Within rev-vdW-DF2, an isolated S atom on pristine W$_{2}$N(001) (tetragonal, prototype β-Mo$_{2}$N) (remark: the surface is metastable, as it has a lower form) is found to have a nearest-neighbour distance to W at the preferred adsorption site of 2.55 Å, an adatom z coordinate at its ground-state site, with the clean surface's topmost atom at z = 0 of 1.34 Å, a Bader charge at the preferred adsorption site of -0.84 e and a magnitude of the adatom's Hirshfeld magnetic moment (spin only) at the lowest-energy site of 0.00 Bohr magnetons.